Calculated properties

Tb3GaTe2 (Immm) by Boltzmann equation in the hybrid HSE06 → relative weight of the Wigner coherence term in κ_lat at 300 K (BTE with the HSE06 hybrid functional) 1.61 %, average phonon linewidth-to-frequency ratio at 300 K from the Boltzmann transport equation with HSE06 0.72 %
Sc3HfO4 (Cmmm) by r2SCAN, from the Fermi surface → average plasma frequency 5.79 eV
Ca2LaAgF8 (I4/mmm) by Boltzmann equation in r2SCAN → wave-like tunneling fraction of the lattice thermal conductivity at 300 K from the Boltzmann transport equation with r2SCAN 17.00 %, max-to-min anisotropy ratio of the phonon thermal conductivity at 300 K from r²SCAN BTE calculations 1.07, worst-direction phonon thermal conductivity kph at 300 K (Boltzmann transport, r2SCAN) 2.71 W/m·K, mean phonon Γ/ω at 300 K (r2SCAN BTE) 5.00 %, average κL (r2SCAN, 300 K) 2.83 W/m·K
MgHgGe2P4 (I-4) by DFT-r2SCAN → net spin moment 0.00 Bohr magnetons per atom
Hg3BeS4 (I-42m), (114) surface by DFT-r2SCAN → E_surf 0.36 J/m^2
CoSb2-type IrN2 by DFT-r2SCAN → net spin moment 0.00 Bohr magnetons per atom
Zn2PBr (I-42d) by Boltzmann equation in r2SCAN → mean phonon Γ/ω at 300 K (r2SCAN BTE) 8.49 %
BaLa2PdO5 (P4/mbm) by DFT-r2SCAN → formation enthalpy -2.90 eV atom⁻¹
NiSi2 (Fm-3m), (331) surface, spin-unpolarized by DFT-r2SCAN → E_surf 1.24 J/m^2
hexagonal YPdAl (P-62m) by DFT-r2SCAN → volumetric mass density 6.20 g/cm^3, energy above the lowest-energy combination of other phases 15 meV per atom, atomisation energy per atom 4.84 eV atom⁻¹, electronic DOS g(EF) 0.67 per eV per atom
Sc4Se3S (Cmmm) by r2SCAN+rVV10 → V/N 19.5 Å³/atom
Sc2MgRh5B2 (P4/mbm) by DFT-r2SCAN → formation enthalpy -0.88 eV atom⁻¹